* non-inverted GaS bilayer with AbbA AbbA stacking (sites lettered from the bottom, anions in capitals), under 2 GPa of vertical compressive stress, atomic planes lettered upward, capitals mark anions: DFT (LDA) (remark: not checked against measurements) energy (enthalpy) relative to AbbA BccB stacking 140.33 meV per unit cell, interlayer distance between facing atomic planes 3.394 Å